Calculated properties

## magnesium oxide [#225], (Li(Mg) + Li(Mg)) complex, charge -1, spin 1/2, about C2v symmetry, nucleus: Mg with 6 O at 2.06 to 2.14 Å, 4.78 Å from the atom with the most spin, mean of 2 alike
PBEsol on HSE06 geometries results
remark: HSE06, which gave the structure, may spread the hole too far; the isotropic part lacks core polarization
isotropic part of the ²⁵Mg hyperfine tensor: 0.49 MHz
²⁵Mg axial hyperfine parameter b (A∥ = a + 2b): -0.13 MHz